## NiCu (Pm-3m)
PBE results
density: 8.887 g/cm³
mean distance to the nearest neighbour: 2.457 Å
lattice constant a: 2.837 Å
shortest distance from Ni to another atom: 2.457 Å

## spinel MgIn₂O₄
PBE results
density: 5.696 g/cm³
mean distance to the nearest neighbour: 2.096 Å
lattice constant a: 9.051 Å
mean distance from the Mg site to its 4 nearest neighbours: 2.049 Å
lab value: a = 8.81 Å (spinel, inverse spinel)